Relaxed structures from a DFT study of the reaction MoI4* → MoI3* + I* on Si-terminated Mo3Si(110) precovered with 7.4 CH3 per nm²

They can include metastable forms and reference structures, such as a clean host or a free molecule. Learned potentials proposed many of the starting structures, and made any amorphous part.

A slab (C10H30Mo48Si24), relaxed in rev-vdW-DF2 with the first 32 atoms held:
112
Lattice="11.9807 0 0 -3.9936 11.2955 0 0 0 25" pbc="T T F"
Si 5.99 0 6
Si 9.984 1.412 6
Si 1.997 2.824 6
Si 5.99 4.236 6
Si -1.997 5.648 6
Si 1.997 7.06 6
Si 5.99 8.472 6
Si -1.997 9.884 6
Mo 0.499 0.706 6.865
Mo 3.494 0.706 6.865
Mo -0.499 3.53 6.865
Mo 8.486 3.53 6.865
Mo 4.493 6.354 6.865
Mo 7.488 6.354 6.865
Mo 0.499 9.178 6.865
Mo 3.494 9.178 6.865
Mo 7.987 0.706 7.729
Mo 5.99 2.118 7.729
Mo 3.994 3.53 7.729
Mo 1.997 4.942 7.729
Mo 0 6.354 7.729
Mo -1.997 7.766 7.729
Mo 7.987 9.178 7.729
Mo 5.99 10.589 7.729
Mo 1.498 2.118 8.594
Mo 10.483 2.118 8.594
Mo 6.489 4.942 8.594
Mo 9.485 4.942 8.594
Mo 2.496 7.766 8.594
Mo 5.491 7.766 8.594
Mo -1.498 10.589 8.594
Mo 1.498 10.589 8.594
Si 3.995 1.406 9.416
Si 7.978 2.804 9.422
Si 4 5.644 9.428
Si 7.981 7.059 9.417
Si -0.005 8.476 9.428
Si 4.001 9.894 9.439
Si 7.971 11.28 9.422
Si 0.002 4.238 9.454
Mo 5.451 3.449 10.325
Mo 2.535 3.587 10.311
Mo -1.456 6.409 10.311
Mo -2.558 9.113 10.323
Mo 9.458 0.668 10.369
Mo 6.536 0.792 10.388
Mo 1.463 6.306 10.357
Mo 6.555 9.249 10.388
Mo 1.967 0.67 11.103
Mo -0.008 2.104 11.139
Mo 9.973 3.519 11.14
Mo 7.963 4.902 11.104
Mo 5.983 6.369 11.087
Mo 3.988 7.774 11.12
Mo 2.007 9.175 11.119
Mo 0.017 10.589 11.086
Mo 4.378 1.959 12.002
Mo 3.504 5.061 11.999
Mo 8.376 7.607 12
Mo -0.389 7.816 11.999
Mo 4.462 10.546 12.002
Mo 0.446 4.867 12.056
Mo 7.591 2.314 12.211
Mo 7.639 10.752 12.21
Si 1.999 2.861 12.73
Si 5.956 4.24 12.693
Si -1.962 5.664 12.731
Si -1.983 9.85 12.691
Si 5.982 8.436 12.789
Si 1.965 11.277 12.788
Si 10.019 1.462 12.906
Si 1.982 7.039 12.891
H 3.915 1.791 14.154
H 4.114 5.198 14.236
H 8.38 7.115 14.158
H -0.461 8.431 14.227
C 2.857 2.175 14.316
C 9.089 6.242 14.319
C -1.204 9.263 14.344
C 7.43 2.335 14.444
C 5.143 4.768 14.35
C 7.718 10.605 14.443
H 0.44 0.101 14.746
H 2.309 1.302 14.702
H -0.402 2.118 14.746
C 10.484 2.115 14.663
H 10.126 3.15 14.748
H 7.94 3.267 14.748
H 8.447 5.435 14.705
C 5.587 8.368 14.663
C 2.048 10.871 14.658
H 6.41 2.375 14.846
H 5.742 5.573 14.801
C 2.14 7.258 14.799
H 4.868 7.557 14.827
H 8.097 9.657 14.844
H 1.519 9.925 14.819
H -0.638 10.095 14.787
H 7.945 1.506 14.941
H 6.765 10.814 14.941
H 5.132 9.308 15.013
H 3.088 10.745 14.998
H 2.955 2.943 15.097
H 5.051 3.933 15.057
H -2.197 6.586 15.099
H 2.758 8.124 15.069
H -1.958 8.903 15.058
H 2.585 6.356 15.247
H 5.58 0.361 15.275
H 1.145 7.383 15.252
H 6.486 8.185 15.271
H 10.067 1.526 15.492
